Simulation summary

With r2SCAN, we obtain for Pt3CuSn (space group C2/c) a ħω_p (intraband, unscreened) of 5.58 eV, a smallest eigenvalue of the unscreened plasma frequency tensor of 5.15 eV, a plasmonic figure of merit −ε′/ε″ at 633 nm of 0.37, an αs (opaque sample) of 36 %, a visible light transmittance of a 10 nm film of 29 % and a width of the hyperbolic frequency range of 0.00 eV.
Calculations on Mg₁₄GaSn (space group #38) with r2SCAN yield a ħω_p (intraband, unscreened) of 5.58 eV, a smallest eigenvalue of the unscreened plasma frequency tensor of 5.15 eV, a position of the lowest plasmon resonance of 11.53 eV, a plasmonic figure of merit −ε′/ε″ at 633 nm of 2.2, an αs (opaque sample) of 12 % and a visible light transmittance of a 10 nm film of 20 %.
With r2SCAN, we obtain for Ni₈Si₂As (space group #71) a ħω_p (intraband, unscreened) of 3.42 eV, a smallest eigenvalue of the unscreened plasma frequency tensor of 2.71 eV, a position of the lowest plasmon resonance of 19.51 eV, a plasmonic figure of merit −ε′/ε″ at 633 nm of 0.50, an αs (opaque sample) of 38 % and a visible light transmittance of a 10 nm film of 30 %.
With r2SCAN, we obtain for MgHfCuAu (space group #216) a ħω_p (intraband, unscreened) of 4.87 eV, a position of the lowest plasmon resonance of 13.06 eV, a plasmonic figure of merit −ε′/ε″ at 633 nm of 0.40, an αs (opaque sample) of 42 %, a visible light transmittance of a 10 nm film of 43 % and a ⟨ε2^inter⟩ (800–2500 nm) of 36.
Calculations on HfNbSi₂P₂ (space group #99) with r2SCAN yield a ħω_p (intraband, unscreened) of 3.92 eV, a smallest eigenvalue of the unscreened plasma frequency tensor of 2.11 eV, a position of the lowest plasmon resonance of 19.90 eV, an αs (opaque sample) of 51 %, a visible light transmittance of a 10 nm film of 25 % and a width of the hyperbolic frequency range of 0.00 eV.
With r2SCAN, we obtain for CaPd₃P₂ (space group #12) a ħω_p (intraband, unscreened) of 3.46 eV, a smallest eigenvalue of the unscreened plasma frequency tensor of 3.13 eV, a position of the lowest plasmon resonance of 16.61 eV, a plasmonic figure of merit −ε′/ε″ at 633 nm of 0.63, an αs (opaque sample) of 42 % and a visible light transmittance of a 10 nm film of 46 %.
With r2SCAN, we obtain for Y2MgIr2 (space group C2/c) a ħω_p (intraband, unscreened) of 2.28 eV, a smallest eigenvalue of the unscreened plasma frequency tensor of 2.14 eV, a position of the lowest plasmon resonance of 12.68 eV, an αs (opaque sample) of 47 %, a visible light transmittance of a 10 nm film of 26 % and a width of the hyperbolic frequency range of 0.00 eV.
Calculations on YAuAl₄ (space group #63) with r2SCAN yield a ħω_p (intraband, unscreened) of 3.99 eV, a smallest eigenvalue of the unscreened plasma frequency tensor of 3.93 eV, a position of the lowest plasmon resonance of 14.74 eV, a plasmonic figure of merit −ε′/ε″ at 633 nm of 0.05, an αs (opaque sample) of 36 % and a visible light transmittance of a 10 nm film of 15 %.